Simulation summary

Task: estimate the HSE06 result for the O interstitial in orthorhombic GeAsSe (space group No. 52) (remark: the guest may have taken a host atom's site).
Answer: O–Ge nearest-neighbour bond length for charge +2 1.80 Å